Computed values

Crystal	Symmetry	Theory	ΔHf [eV atom⁻¹]
ordered Rb0.5K0.5Ag4Te1.5Se1.5	Pmm2	GGA-PBEsol	-0.27
Sc3GaIn2N6	Pm	PET-OMat-S (machine-learned potential)	-0.85